Calculated properties

| compound | system | functional | remark | result |
|---|---|---|---|---|
| rutile-type TiO2 with 4 Ga and 4 Sb substituted on the Ti sublattice per 8-formula-unit cell | lowest arrangement found, stress-free, space group P-421m, the ideal rutile cell's axes a ≤ b, single domain at 0 K and fixed strain | r²SCAN+rVV10 with PBEsol's Born charges and ε∞ | this method missed its lab check; undoped rutile TiO2 comes out much too soft | b-axis relative permittivity between −1 and +1 MV/cm 13.0; P(1 MV/cm) − P(0) along b 1.07 μC/cm2; charged energy density for a b-axis field of 1 MV/cm 0.53 J/cm³ |
| rutile TiO2–HfO2 with (101) superlattice ordering | 2/1 periodicity in cation planes, lattice fixed at its zero-stress parameters, space group P21/c, directions as in ideal rutile, single domain at T = 0 K | LDA | the same calculation in r2SCAN+rVV10 missed its lab check; the rutile cell can't hold a distortion that may lower it; undoped rutile TiO2 comes out much too soft | k value normal to the layers between fields of ±1 MV/cm 81.1; ΔP_⊥ at an out-of-plane field of 1 MV/cm 7.09 μC/cm2; stored energy density ∫E dP from 0 to 1 MV/cm normal to the layers 3.53 J/cm³ |
| MgO:Be (rock salt, 2 Be_Mg in 16 f.u.) | one quasi-random cell, (001) film clamped to the lattice of TiN, space group P1, pseudocubic axes a ≤ b, single domain at 0 K and fixed strain | r²SCAN+rVV10 with PBEsol's Born charges and ε∞ | not checked against measurements; r2SCAN+rVV10 misses the rise in permittivity seen in real (Be,Mg)O films | out-of-plane differential permittivity averaged over fields from −1 to +1 MV/cm 8.63; out-of-plane induced polarization at 1 MV/cm (stiffer sense) 0.68 μC/cm2; out-of-plane energy storage density at 1 MV/cm (stiffer polarity) 0.33 J/cm³ |
| perovskite SrTiO3 with 1 Ti replaced by Ce in a supercell of 4 formula units | stress-free, space group P1, pseudocubic axes a ≤ b ≤ c, single domain at 0 K and fixed strain | LDA | the same calculation in r2SCAN+rVV10 missed its lab check; seems to include a switch that may be irreversible; the cell is polar, so this may be a frozen ferroelectric's response; omits the quantum motion that keeps real SrTiO3 non-polar | b-axis relative permittivity between −1 and +1 MV/cm 205; electric-field-induced polarisation at 1 MV/cm along the stiffer of +b and −b 4.27 μC/cm2; energy storage density at 1 MV/cm along b, in the stiffer direction 2.03 J/cm³; P_ind along b at 1 MV/cm (softer field polarity) 31.84 μC/cm2; energy storage density at 1 MV/cm along b, in the softer direction 7.62 J/cm³ |
| perovskite polymorph of BaTiO3 | (001) film at +1% biaxial strain, space group Amm2, pseudocubic axes a ≤ b, single domain at 0 K and fixed strain | PBEsol | the same calculation in r2SCAN+rVV10 missed its lab check; the cell is polar, so this may be a frozen ferroelectric's response | out-of-plane differential permittivity averaged over fields from −1 to +1 MV/cm 181; P_ind normal to the film (E = 1 MV/cm) 15.95 μC/cm2; stored energy density at an out-of-plane field of 1 MV/cm 4.85 J/cm³ |
| Ruddlesden-Popper Sr2SnO4 | stress-free, space group P42/ncm, the ideal Ruddlesden-Popper cell's axes a ≤ b, single domain at 0 K and fixed strain | LDA | not checked against measurements | b-axis relative permittivity between −1 and +1 MV/cm 15.6; P(1 MV/cm) − P(0) along b 1.29 μC/cm2; charged energy density for a b-axis field of 1 MV/cm 0.65 J/cm³ |
| rutile TiO2 with 2 Ga for Ti and 2 interstitial Li in 8 formula units | lowest arrangement found, stress-free, space group C2, the ideal rutile cell's axes a ≤ b, single domain at 0 K and fixed strain | LDA | the same calculation in r2SCAN+rVV10 missed its lab check; functionals give different forms of the rutile cell; undoped rutile TiO2 comes out much too soft | dielectric constant along c between fields of ±1 MV/cm 68.7; polarization change ΔP from 0 to 1 MV/cm along the stiffer of the ±c directions 5.81 μC/cm2; W_st at 1 MV/cm (along c, stiffer sense) 2.87 J/cm³; P(1 MV/cm) − P(0) along c in the softer sense 6.19 μC/cm2; stored energy density W at E = 1 MV/cm (E ∥ c, softer sense) 3.12 J/cm³ |
| (Al, Sb) co-doped anatase TiO2 (1 Al_Ti + 1 Sb_Ti in 16 f.u.) | lowest arrangement found, stress-free, space group Pmm2, the ideal anatase cell's axes a ≤ b, single domain at 0 K and fixed strain | LDA | the same calculation in r2SCAN+rVV10 missed its lab check | b-axis relative permittivity between −1 and +1 MV/cm 43.3; P(1 MV/cm) − P(0) along b 3.75 μC/cm2; charged energy density for a b-axis field of 1 MV/cm 1.87 J/cm³ |